{"formula": "amorphous In-Ga-Zn oxide (In:Ga:Zn = 4:2:3)", "case": "O atom (bonded to 4 In; 2.67 Å from the defect) at an O vacancy holding one H (charge -1; as H on metal; the missing O was bonded to 2 In and 2 Zn; nearest metals Zn at 1.8 Å, Zn at 1.9 Å, In at 2.1 Å, In at 2.5 Å and Zn at 3.6 Å)", "xc": "LAK on r2SCAN geometries", "remark": "such values missed their lab check; a learned potential made the glass; it may ionize in a larger cell; metals trap two of the electrons, and in HSE06 such forms are almost never as stable as charge +1", "C_Q(¹⁷O) [MHz]": 1.57}
{"formula": "amorphous indium zinc oxide with an atomic In:Zn ratio of 1:5", "case": "O atom (bonded to 4 Zn; 3.11 Å from the defect) at an O vacancy (charge 0; the missing O was bonded to 1 In and 3 Zn; nearest metals Zn at 1.7 Å, Zn at 1.8 Å, Zn at 2.1 Å, In at 2.2 Å and Zn at 2.9 Å)", "xc": "HSE06 on r2SCAN geometries", "remark": "such values missed their lab check; a learned potential made the glass; it may ionize in a larger cell", "C_Q(¹⁷O) [MHz]": 2.68}
{"formula": "reduced-density amorphous InGaZnO4 (ρ = 5.24 g cm⁻³)", "case": "O atom (bonded to 3 In and 1 Zn at 2.02 to 2.64 Å), quenched sample no. 3, free of defects", "xc": "DFT (r2SCAN)", "remark": "such values missed their lab check; a learned potential made the glass", "C_Q(¹⁷O) [MHz]": 2.66, "electric field gradient asymmetry parameter": 0.86}
{"formula": "amorphous indium gallium oxide with an atomic In:Ga ratio of 1:2", "case": "O atom (bonded to 1 In and 2 Ga at 1.84 to 2.17 Å) (the lower in coupling of 2 such), quenched sample no. 1, free of defects", "xc": "DFT (r2SCAN)", "remark": "such values missed their lab check; a learned potential made the glass", "C_Q(¹⁷O) [MHz]": -5.67, "electric field gradient asymmetry parameter": 0.72}
{"formula": "amorphous Ga-Zn oxide (Ga:Zn = 1:5)", "case": "O atom (bonded to 4 Zn at 1.92 to 2.20 Å), defect-free, quenched sample 2", "xc": "r2SCAN with semicore states", "remark": "such values missed their lab check; a learned potential made the glass", "C_Q(¹⁷O) [MHz]": -2.66}
{"formula": "amorphous In-Ga-Zn-O (In:Ga:Zn = 3:1:2)", "case": "O atom (bonded to 2 In, 1 Ga and 1 Zn; 3.89 Å from the defect) at interstitial H (charge -1; as H on metal; nearest metals Zn at 1.6 Å, In at 2.1 Å, Zn at 2.6 Å, Zn at 2.7 Å and Zn at 3.1 Å)", "xc": "LAK on r2SCAN geometries", "remark": "such values missed their lab check; a learned potential made the glass; usually not the lowest form at this charge; the sign means little, as η is near 1", "C_Q(¹⁷O) [MHz]": 2.55}
{"formula": "amorphous indium zinc oxide with an atomic In:Zn ratio of 1:1", "case": "O atom (bonded to 3 In; 2.83 Å from the defect) at interstitial H (charge -1; as a hydroxyl; nearest metals Zn at 2.4 Å, Zn at 2.5 Å, In at 2.5 Å, In at 2.6 Å and In at 2.7 Å)", "xc": "LAK on r2SCAN geometries", "remark": "such values missed their lab check; a learned potential made the glass; it may ionize in a larger cell; metals trap two of the electrons, and in HSE06 such forms are almost never as stable as charge +1; includes a lasting rearrangement of the glass", "C_Q(¹⁷O) [MHz]": 4.16}
{"formula": "amorphous In-Ga-Zn-O (In:Ga:Zn = 2:1:2)", "case": "O atom (bonded to 3 In and 1 Zn; 3.78 Å from the defect) at interstitial H (charge -1; as a hydroxyl; nearest metals Ga at 2.3 Å, In at 2.4 Å, In at 2.6 Å, Zn at 2.7 Å and In at 2.9 Å)", "xc": "LAK on r2SCAN geometries", "remark": "such values missed their lab check; a learned potential made the glass; metals trap two of the electrons, and in HSE06 such forms are almost never as stable as charge +1", "C_Q(¹⁷O) [MHz]": 2.35}